First-principles data

orthorhombic B2NP [Pmn2_1], at 6 GPa
functional: DFT (r2SCAN)
calculated smallest direct gap: 0.943 eV

hexagonal LaCuSn [P6_3mc]
functional: PET-MAD-S 1.6 (machine-learned potential)
remark: doubtful: it relaxed to a cell whose proportions differ from the given one's by over 8%
volume: 25.1 Å³ per atom

orthorhombic tantalum disilicide (TaSi2) [Cmcm], on the lattice of HfSi2
functional: CHGNet 0.3.0 (machine-learned potential)
remark: without LO-TO splitting
highest zone-center phonon frequency: 379 cm⁻¹

Ag3VS3Se [R3m]
functional: DFT (PBEsol)
calculated band gap: 0.69 eV

V2CuC [R3m], on the lattice of V2RhC
functional: hybrid DFT (HSE06)
calculated band gap: 0.00 eV

GaAl3PAs3 [Cm]
functional: hybrid DFT (HSE06)
volume: 22.3 Å³ per atom

hexagonal Be5Hf [P6/mmm]
functional: PET-OMAD-S (machine-learned potential)
shear modulus (Hill average): 103.7 GPa
Young's modulus (Hill average): 240.5 GPa
elastic constant C11: 226.2 GPa
elastic constant C12: 85.14 GPa
elastic constant C13: 45.34 GPa
elastic constant C33: 256.7 GPa

trigonal magnesium orthosilicate (Mg2SiO4) [P-3m1], +1.5% biaxial strain in the (0001) plane
functional: DSH
calculated band gap: 8.66 eV
experimental value: unstrained Mg2SiO4 (forsterite, Pnma): optical gap 7.5 eV (single crystal, onset of absorption, possibly excitonic, band gap may be higher, optical transmission)

orthorhombic Hf2Mo2CN2 [Imm2]
functional: DFT (r2SCAN)
remark: without LO-TO splitting
highest zone-center phonon frequency: 620 cm⁻¹

trigonal CuAl5 [P-3m1], on the lattice of AgAl5
functional: DFT (r2SCAN)
mean distance to the nearest neighbour: 2.743 Å
mean distance from the Cu site to its 12 nearest neighbours: 2.743 Å

monoclinic ordered Pd5Zn0.5Hg0.5 [C2/m]
functional: DFT (PBEsol)
density of states within about 0.4 eV of the Fermi level: 1.166 states/eV per atom
shear modulus (Hill average): 52.70 GPa
Young's modulus (Hill average): 144.6 GPa
highest zone-centre vibration of the computed cell: 224.2 cm⁻¹
energy of mixing from Pd5Zn and Pd5Hg in the C2/m structure: 0.026 meV/atom
Poisson's ratio (Hill average): 0.372

rhombohedral CdMn2SnO6 [R3]
functional: PET-OMat-S (machine-learned potential)
bulk modulus: 126 GPa

monoclinic Na2Li2HfO4 [C2/m]
functional: DFT (PBEsol)
volume: 11.9 Å³ per atom

trigonal AlGeP [P3m1]
functional: PET-MAD-S 1.6 (machine-learned potential)
lowest optical phonon at the zone centre (negative if imaginary): 72.56 cm⁻¹

Li2MgGa [Fm-3m]
functional: PET-OMAD-S (machine-learned potential)
lowest optical phonon at the zone centre (negative if imaginary): 148.9 cm⁻¹

tetragonal InGa5As6 [P-4m2]
functional: HSEsol
calculated smallest direct gap: 0.981 eV